{"compound": "bulk crystalline AlF3", "space_group": "R-3c", "system": "etch reaction AlF3(s) + HCOOH(g) → AlF2(HCOO)(g) + HF(g)", "method": "r2SCAN+rVV10", "overall reaction energy per removed atom [eV]": 3.08}